{"formula": "Co2Fe3(001)", "sg": "I4/mmm", "case": "7.0 Å thin film", "xc": "PBEsol+DMFT", "highest long-lived on-site d-electron moment in the paramagnetic (PM) phase [μB]": 2.735, "maximum equal-time d-shell moment [μB]": 2.878}
{"formula": "MnCrIn2O6", "sg": "P1", "case": "neutral missing O atom (v_O) (site 1 of 6), periodic cell with 30 atoms", "xc": "PBEsol+DMFT", "highest long-lived on-site d-electron moment in the paramagnetic (PM) phase [μB]": 4.643, "maximum equal-time d-shell moment [μB]": 4.686}
{"formula": "Mn6Ca3S2I16", "sg": "Cm", "case": "mid pair", "xc": "PBEsol+DMFT", "highest long-lived on-site d-electron moment in the paramagnetic (PM) phase [μB]": 4.859, "maximum equal-time d-shell moment [μB]": 4.873}
{"formula": "MnRhPtAl", "sg": "F-43m", "case": "(110) surface, 4.3 Å film", "xc": "PBEsol+DMFT", "highest long-lived on-site d-electron moment in the paramagnetic (PM) phase [μB]": 4.068, "maximum equal-time d-shell moment [μB]": 4.152}